Calculated properties

## isolated slab with 6 metal-atom layers built from bulk P42/nmc ZrO2 in the (101) orientation, indexed on a 3.6 × 3.6 × 5.2 Å cell, bare, doped with 1 Ta for Zr and 1 N for O per 45 Å² cell, dopants in the outermost cation layer
r2SCAN on r2SCAN+rVV10 geometries results
remark: the same calculation in r2SCAN+rVV10 missed its lab check
segregation energy from the film's middle (negative if favorable): -0.261 eV per Ta

## isolated slab with 6 metal-atom layers built from bulk P21/c Hf0.5Zr0.5O2 in the (001) orientation, Hf and Zr in alternate planes, 2×1 cell, bare, doped with 1 Ta for Hf and 1 N for O per 53 Å² cell, dopants in the outermost cation layer at the face with the lower vacuum level before doping
one-shot HSE06 on r2SCAN+rVV10 orbitals and geometries results
remark: the same calculation in r2SCAN+rVV10 missed its lab check
segregation energy from the film's middle (negative if favorable): -0.649 eV per Ta